## Ba2Pt6InAl (space group No. 166)
r2SCAN results
number of electrons in occupied 5p states per Ba atom: 6.0
normalized first moment of the occupied Ba 5p projected density of states about EF: -13.76 eV
number of electrons in occupied 5d states per Pt atom: 9.2
normalized first moment of the occupied Pt 5d projected density of states about EF: -2.96 eV
number of electrons in occupied 5s states per In atom: 1.3
normalized first moment of the occupied In 5s projected density of states about EF: -6.27 eV

## Mg2ZrRh4Ga (space group No. 123)
r2SCAN results
number of electrons in occupied 4p states per Ga atom: 2.5
normalized first moment of the occupied Ga 4p projected density of states about EF: -3.53 eV

## Lu4CoB13 (space group P4/mnc)
r2SCAN results
number of electrons in occupied 5d states per Lu atom: 2.2
normalized first moment of the occupied Lu 5d projected density of states about EF: -4.35 eV
number of electrons in occupied 4f states per Lu atom: 14
normalized first moment of the occupied Lu 4f projected density of states about EF: -4.17 eV
number of electrons in occupied 3d states per Co atom: 7.8
normalized first moment of the occupied Co 3d projected density of states about EF: -2.36 eV

## Nb5ZnSb2 (space group No. 140)
r2SCAN results
number of electrons in occupied 4d states per Nb atom: 4.5
normalized first moment of the occupied Nb 4d projected density of states about EF: -2.13 eV
number of electrons in occupied 3d states per Zn atom: 9.9
normalized first moment of the occupied Zn 3d projected density of states about EF: -7.11 eV
number of electrons in occupied 5s states per Sb atom: 1.4
normalized first moment of the occupied Sb 5s projected density of states about EF: -10.77 eV

## TiTa2W3 (space group No. 123)
r2SCAN results
number of electrons in occupied 3d states per Ti atom: 2.9
normalized first moment of the occupied Ti 3d projected density of states about EF: -1.33 eV
number of electrons in occupied 5d states per Ta atom: 4.0
normalized first moment of the occupied Ta 5d projected density of states about EF: -2.16 eV
number of electrons in occupied 5d states per W atom: 5.0
normalized first moment of the occupied W 5d projected density of states about EF: -1.91 eV

## Fr2PCl5 (space group No. 107)
r²SCAN+rVV10 results
number of electrons in occupied 3p states per P atom: 2.4
number of electrons in occupied 3p states per Cl atom: 5.5
normalized first moment of the occupied Cl 3p projected density of states about the VBM: -2.25 eV

## CsSe2 (space group C2/c)
r²SCAN+rVV10 results
number of electrons in occupied 5p states per Cs atom: 6.0
normalized first moment of the occupied Cs 5p projected density of states about EF: -8.70 eV
number of electrons in occupied 4p states per Se atom: 4.4
normalized first moment of the occupied Se 4p projected density of states about EF: -2.79 eV

## Rb2Na2HgAs2 (space group No. 166)
r²SCAN+rVV10 results
number of electrons in occupied 4p states per Rb atom: 6.0
normalized first moment of the occupied Rb 4p projected density of states about the VBM: -11.83 eV
number of electrons in occupied 5d states per Hg atom: 9.9
normalized first moment of the occupied Hg 5d projected density of states about the VBM: -7.01 eV
number of electrons in occupied 4s states per As atom: 1.8
normalized first moment of the occupied As 4s projected density of states about the VBM: -9.47 eV

## CsNa3Pa4O12 (space group No. 204)
r2SCAN results
number of electrons in occupied 2p states per O atom: 4.7
normalized first moment of the occupied O 2p projected density of states about the VBM: -1.72 eV

## CsTlCuCl4 (space group No. 11)
r²SCAN+U+rVV10 results
number of electrons in occupied 5p states per Cs atom: 6.0
normalized first moment of the occupied Cs 5p projected density of states about the VBM: -6.60 eV
number of electrons in occupied 6s states per Tl atom: 1.9
normalized first moment of the occupied Tl 6s projected density of states about the VBM: -2.93 eV
number of electrons in occupied 6p states per Tl atom: 0.8
number of electrons in occupied 3d states per Cu atom: 9.3

## Ag3Ni2F7 (space group No. 139)
r²SCAN+U results
number of electrons in occupied 4d states per Ag atom: 10
normalized first moment of the occupied Ag 4d projected density of states about the VBM: -0.75 eV
number of electrons in occupied 3d states per Ni atom: 8.1
normalized first moment of the occupied Ni 3d projected density of states about the VBM: -2.15 eV
number of electrons in occupied 2p states per F atom: 5.7
normalized first moment of the occupied F 2p projected density of states about the VBM: -3.67 eV

## WFe14Ge (space group No. 65)
r2SCAN results
number of electrons in occupied 5d states per W atom: 5.1
normalized first moment of the occupied W 5d projected density of states about EF: -3.42 eV
number of electrons in occupied 3d states per Fe atom: 6.8
normalized first moment of the occupied Fe 3d projected density of states about EF: -2.49 eV
number of electrons in occupied 4s states per Ge atom: 1.4
normalized first moment of the occupied Ge 4s projected density of states about EF: -10.21 eV